Task: estimate the r2SCAN + Landauer transport result for substitutional Cu on the Ru site at the Σ5(210)[001] symmetric tilt grain boundary of CsCl-type RuAl (2.51 solute atoms per nm²) (remark: this method missed its lab check on pure metals' clean boundaries; the solute hardly binds there; the solute's site lies off the boundary plane; may not be converged).
Answer: change in specific resistance relative to the clean grain boundary 0.060 fΩ m², AR 1.87 fΩ m², average probability of electron reflection 71.4 % and areal Landauer conductance 0.3820 ×10¹⁵ S/m²